Calculated properties

[r²SCAN] Ca2 N1 Nb1 O3 (No. 36) (remark: signs depend on the cell's orientation): linear EO (Pockels) coefficient r33 = 15.6 pm/V, linear EO (Pockels) coefficient r13 = 4.00 pm/V, linear EO (Pockels) coefficient r23 = 2.25 pm/V, linear EO (Pockels) coefficient r51 = 2.10 pm/V, linear EO (Pockels) coefficient r42 = 0.93 pm/V
[r2SCAN and r2SCAN+rVV10] F7 P1 Sn1 (No. 1) (remark: signs depend on the cell's orientation): linear EO (Pockels) coefficient r63 = 0.70 pm/V, linear EO (Pockels) coefficient r22 = -0.66 pm/V, linear EO (Pockels) coefficient r23 = 0.56 pm/V, linear EO (Pockels) coefficient r41 = 0.54 pm/V, linear EO (Pockels) coefficient r42 = 0.44 pm/V, linear EO (Pockels) coefficient r62 = 0.36 pm/V
[r²SCAN] Ba2 F4 O3 W1 (No. 9) (remark: signs depend on the cell's orientation): linear EO (Pockels) coefficient r33 = 7.08 pm/V, linear EO (Pockels) coefficient r23 = 4.52 pm/V, linear EO (Pockels) coefficient r31 = -3.56 pm/V, linear EO (Pockels) coefficient r21 = -3.13 pm/V, linear EO (Pockels) coefficient r53 = -2.00 pm/V, linear EO (Pockels) coefficient r42 = 1.94 pm/V
[r²SCAN] Zr-Pt-Ga-Bi compound Zr2Pt2GaBi (No. 122) (remark: signs depend on the cell's orientation): linear EO (Pockels) coefficient r41 = -1.58 pm/V, linear EO (Pockels) coefficient r63 = -1.52 pm/V
[r²SCAN] Ga1 Li1 O4 Si1 (No. 33) (remark: signs depend on the cell's orientation): linear EO (Pockels) coefficient r33 = 0.37 pm/V, linear EO (Pockels) coefficient r23 = 0.24 pm/V, linear EO (Pockels) coefficient r13 = 0.14 pm/V, linear EO (Pockels) coefficient r42 = -0.08 pm/V, linear EO (Pockels) coefficient r51 = 0.04 pm/V
[r²SCAN] Au1 Ge1 La3 S7 (No. 173) (remark: signs depend on the cell's orientation): linear EO (Pockels) coefficient r33 = -0.81 pm/V, linear EO (Pockels) coefficient r51 = -0.65 pm/V, linear EO (Pockels) coefficient r13 = -0.42 pm/V, linear EO (Pockels) coefficient r41 = 0.23 pm/V
[r²SCAN] Al2 Ca1 O6 Si1 (No. 9) (remark: signs depend on the cell's orientation): linear EO (Pockels) coefficient r21 = -0.15 pm/V, linear EO (Pockels) coefficient r33 = 0.10 pm/V, linear EO (Pockels) coefficient r42 = 0.09 pm/V, linear EO (Pockels) coefficient r53 = 0.08 pm/V
[r2SCAN and r2SCAN+rVV10] CIPS (CuInP2S6) (Cc) (remark: signs depend on the cell's orientation): linear EO (Pockels) coefficient r33 = 7.12 pm/V, linear EO (Pockels) coefficient r31 = 1.00 pm/V, linear EO (Pockels) coefficient r53 = 0.46 pm/V, linear EO (Pockels) coefficient r51 = 0.42 pm/V, linear EO (Pockels) coefficient r42 = 0.40 pm/V, linear EO (Pockels) coefficient r23 = -0.34 pm/V